DFT results

Within r²SCAN molecular dynamics, the recoil ejection of HfCl from the surface of amorphous HfO2 surface with 6.7 nm⁻² OH, modified by OH→Cl replacement at 3.3 nm⁻² (outward-normal kick to the whole HfCl group incl. shared ligands, 5 Hf-O, 1 Hf-Cl and 1 Cl-Hf bonds to the surface, Hf 3.39 Å below the highest atom, 1.19 nm² cell, 0 K, one trajectory, 14.33 eV recoil, departing fragment = kicked atoms plus ligands that stayed on them, minus any that broke away) (remark: may be off, as the trajectory didn't conserve energy well; a learned potential made the glass) is found to have a magnetic moment within the departing fragment's atomic spheres (at 178.3 fs) of 0.00 μB, a magnetic moment within the departing fragment's atomic spheres (at 232.09 fs) of 0.00 μB, a magnetic moment within the departing fragment's atomic spheres (at 352.27 fs) of 0.00 μB, a magnetic moment within the departing fragment's atomic spheres (at 460.23 fs) of 0.00 μB and a magnetic moment within the departing fragment's atomic spheres (at 549.28 fs) of 0.00 μB. The recoil ejection of GeCl from the surface of Ge(100)-(2×1), with one Cl on each dimer atom (kick 25° from the outward normal at a random open azimuth to the group GeCl as a whole, which has 3 Ge-Ge bonds to the surface and whose Ge lies 2.03 Å below the highest atom, 1.28 nm² cell at 0 K, one trajectory after a recoil of 6.356 eV, the departing fragment being the kicked atoms with any ligands that hung on them, less any that have broken away) was studied in r²SCAN molecular dynamics, where its magnetic moment within the departing fragment's atomic spheres (at 18.79 fs) equals 0.00 μB, its magnetic moment within the departing fragment's atomic spheres (at 36.4 fs) equals 0.00 μB, its magnetic moment within the departing fragment's atomic spheres (at 61.09 fs) equals 0.10 μB, its magnetic moment within the departing fragment's atomic spheres (at 91.37 fs) equals 0.02 μB, its magnetic moment within the departing fragment's atomic spheres (at 122.53 fs) equals 0.00 μB and its magnetic moment within the departing fragment's atomic spheres (at 158.26 fs) equals 0.00 μB.